{"formula": "YGaSe₂", "sg": "No. 166", "xc": "r2SCAN+rVV10", "closest Y–Se contact distance [angstrom]": 2.87, "closest Ga–Se contact distance [angstrom]": 3.07}